DFT results

HSE06 hybrid DFT predicts that ordered Cd0.6Hg0.4S (R3m) (under uniaxial strain of -1% in the [0001] direction) has a lowest optical phonon at the zone centre (negative if imaginary) of 23.75 cm⁻¹.
PET-OMat-S (machine-learned potential) predicts that intermetallic IrPtSn4 (P4/mmm) (+1.6% (001) biaxial strain) has a lowest optical phonon at the zone centre (negative if imaginary) of 71.55 cm⁻¹.
r2SCAN meta-GGA gives the manganese aluminum oxide MnAlO3 (R-3) (remark: not the ground state) a lowest optical phonon at the zone centre (negative if imaginary) of -564.7 cm⁻¹.
GGA-PBEsol gives intermetallic SrMgAu2In2 (P-3m1) a lowest optical phonon at the zone centre (negative if imaginary) of 44.37 cm⁻¹.
PET-OMAD-S (machine-learned potential) gives Ta3Nb (Fm-3m) a lowest optical phonon at the zone centre (negative if imaginary) of 95.32 cm⁻¹.
r2SCAN meta-GGA gives orthorhombic Bi2SiO5 (Cmc21) (under biaxial strain of -1.5% in the (100) plane, other dimensions fixed) a lowest optical phonon at the zone centre (negative if imaginary) of 58.22 cm⁻¹, a mean electronic relative permittivity of 4.610 and a long-wavelength refractive index (mean over directions) of 2.147.
r2SCAN meta-GGA predicts that zinc-blende HgTe (ε = +2% along [111], all other strain components zero) has a lowest optical phonon at the zone centre (negative if imaginary) of 93.80 cm⁻¹.
GGA-PBEsol predicts that Ta2VSi2Ge (Cmmm) has a lowest optical phonon at the zone centre (negative if imaginary) of -99.23 cm⁻¹.
Tersoff (force field) predicts that ordered Ge0.7Si0.3 (R3m) (+0.8% (11-20) biaxial strain) has a lowest optical phonon at the zone centre (negative if imaginary) of 65.56 cm⁻¹.
PBEsol+D3 gives LiSr2NTe (P4/mmm) a lowest optical phonon at the zone centre (negative if imaginary) of 82.61 cm⁻¹.
r2SCAN meta-GGA gives Na3TeO3F3 (R3) (under 6 GPa pressure) a lowest optical phonon at the zone centre (negative if imaginary) of 145.6 cm⁻¹.
MACE-MPA-0 (machine-learned potential) predicts that intermetallic MgAuAl4 (C2/m) has a lowest optical phonon at the zone centre (negative if imaginary) of 49.13 cm⁻¹.
r2SCAN meta-GGA predicts that Ca4SSe3 (Cmmm) has a lowest optical phonon at the zone centre (negative if imaginary) of 91.77 cm⁻¹, a mean electronic relative permittivity of 4.963 and a long-wavelength refractive index (mean over directions) of 2.228.
GGA-PBEsol predicts that intermetallic Au5Cd (P-62m) has a lowest optical phonon at the zone centre (negative if imaginary) of 50.83 cm⁻¹, a resistivity from phonons at 300 K (in the basal plane) of 4.716 μΩ cm, a resistivity from phonons at 300 K (along c) of 3.992 μΩ cm, an electron-phonon coupling constant λ of 0.239 and an electrons' mean free path at 300 K of 22.13 nm.
DFT-LDA predicts that Zn2SeCl2 (P-3m1) has a lowest optical phonon at the zone centre (negative if imaginary) of 72.28 cm⁻¹.
HSE06 hybrid DFT predicts that CsNiH (Cmcm) (on the lattice of FrNiH) has a lowest optical phonon at the zone centre (negative if imaginary) of 31.18 cm⁻¹.